First-principles data

At the DFT-r2SCAN level, an O atom (bonded to 1 Ga and 2 Zn; 3.32 Å from the defect) at interstitial H (charge -1; as H on metal; nearest metals Zn at 1.6 Å, Zn at 1.8 Å, In at 2.7 Å, Zn at 3.2 Å and Zn at 3.6 Å) in a-InGaZnO₄ obtained at a quenching rate of 270 K ps⁻¹ (remark: such values missed their lab check; a learned potential made the glass; the structure isn't a minimum in HSE06; usually not the lowest form at this charge) shows a C_Q(¹⁷O) of 4.98 MHz and a quadrupolar asymmetry parameter η_Q of 0.77.